At the DFT-LDA level, Fe2CoPtNi2 [No. 99] shows a density of states within about 0.2 eV of the Fermi level of 1.077 states/eV per atom, a spin polarisation near the Fermi level of -43.39 %, a shear modulus (Hill average) of 104.0 GPa, a Young's modulus (Hill average) of 273.5 GPa, an elastic constant C11 of 438.2 GPa and an elastic constant C12 of 119.8 GPa. At the r²SCAN-L level, Co4Ag3Al [No. 8] (spins ferromagnetic) shows a density of states within about 0.2 eV of the Fermi level of 0.699 states/eV per atom, a spin polarisation near the Fermi level of -53.60 % and a largest spin moment on one atom of 1.766 μB. According to MS-PBEl, In2Te [No. 42] (+1.8% shear strain between [100] and [010]) has a density of states within about 0.2 eV of the Fermi level of 0.313 states/eV per atom and a mean Fermi velocity of 7.027 10⁵ m/s. According to vdW-DF-cx, a freestanding sheet of GeSeTe (+1% biaxial strain in its plane) has a density of states within about 0.2 eV of the Fermi level of 0.588 states/eV per atom, an energy relative to the unstrained cell of 2.359 meV/atom and a mean in-plane stress, positive in tension of 0.859 N/m. According to r²SCAN+D3(BJ), WSnS2Se2 [No. 160] (at 1.5 GPa) has a density of states within about 0.2 eV of the Fermi level of 0.134 states/eV per atom. According to TM, PdIn2 [I4/mcm] (remark: doubtful) has a density of states within about 0.2 eV of the Fermi level of 0.367 states/eV per atom. At the GGA-PBEsol level, HfTi3Si4 [Pmmm] shows a density of states within about 0.2 eV of the Fermi level of 0.562 states/eV per atom. According to vdW-DF-C09, Pd5Si [No. 189] has a density of states within about 0.2 eV of the Fermi level of 0.680 states/eV per atom. According to GGA-PBEsol, Ni3B2 [No. 71] (-1% uniaxial strain along [001]) has a density of states within about 0.2 eV of the Fermi level of 0.421 states/eV per atom, an energy relative to the unstrained cell of 0.673 meV/atom and a uniaxial stress, positive in tension of -2.336 GPa. According to GGA-PBEsol, TiFe4Zn [No. 216] (+0.8% biaxial strain in the (110) plane) (remark: doubtful) has a density of states within about 0.2 eV of the Fermi level of 0.636 states/eV per atom, a spin polarisation near the Fermi level of 9.97 %, a largest spin moment on one atom of 1.610 μB, an energy relative to the unstrained cell of 1.451 meV/atom and a mean in-plane stress, positive in tension of 2.862 GPa. According to HSE06 hybrid DFT, Cr3HfCN3 [No. 123] has a density of states within about 0.2 eV of the Fermi level of 0.090 states/eV per atom, a spin polarisation near the Fermi level of 7.84 %, a shear modulus (Hill average) of 201.3 GPa, a Young's modulus (Hill average) of 478.4 GPa, an elastic constant C11 of 592.8 GPa and an elastic constant C12 of 99.27 GPa. At the optB88-vdW level, Ta2NbMo5 [No. 139] shows a density of states within about 0.2 eV of the Fermi level of 0.551 states/eV per atom. At the GGA-PBEsol level, WCu5 [No. 189] shows a density of states within about 0.2 eV of the Fermi level of 0.404 states/eV per atom. At the r2SCAN meta-GGA level, Sc6RuSe2 [No. 189] shows a density of states within about 0.2 eV of the Fermi level of 0.918 states/eV per atom. At the r2SCAN meta-GGA level, SrZrPI [R3m] (remark: doubtful: the average over energy may be far from the value at the Fermi level itself, and can even change the other way) shows a density of states within about 0.2 eV of the Fermi level of 0.379 states/eV per atom. According to rev-vdW-DF2, Sc4WMn5 [No. 123] has a density of states within about 0.2 eV of the Fermi level of 1.180 states/eV per atom, a spin polarisation near the Fermi level of -45.19 % and a largest spin moment on one atom of 1.999 μB. At the DFT-LDA level, TaMo2Te6 [No. 187] shows a density of states within about 0.2 eV of the Fermi level of 0.356 states/eV per atom. At the r2SCAN meta-GGA level, SnSb3 [No. 166] (-1% uniaxial strain along [11-20]) shows a density of states within about 0.2 eV of the Fermi level of 0.287 states/eV per atom, an energy relative to the unstrained cell of 0.599 meV/atom and a uniaxial stress, positive in tension of -0.647 GPa. According to DFT-LDA, Sc3RuRh2Ga3 [No. 189] (remark: doubtful) has a density of states within about 0.2 eV of the Fermi level of 0.753 states/eV per atom. According to r²SCAN+D3(BJ), YFeI [No. 164] has a density of states within about 0.2 eV of the Fermi level of 0.355 states/eV per atom, a spin polarisation near the Fermi level of -63.00 % and a largest spin moment on one atom of 1.782 μB. At the GGA-PBEsol level, GeBi2Se4 [R-3m] shows a density of states within about 0.2 eV of the Fermi level of 0.432 states/eV per atom. At the AM05 level, Mg3RuPd2InPb2 [Amm2] (on the lattice of Mg3RuPd2InGe2) (remark: doubtful) shows a density of states within about 0.2 eV of the Fermi level of 0.385 states/eV per atom. According to GGA-PBEsol, V2MoSn [No. 40] (-0.75% biaxial strain in the (010) plane) (remark: doubtful: the average over energy may be far from the value at the Fermi level itself, and can even change the other way) has a density of states within about 0.2 eV of the Fermi level of 0.629 states/eV per atom. According to TM, Ti2Te [No. 194] has a density of states within about 0.2 eV of the Fermi level of 0.607 states/eV per atom.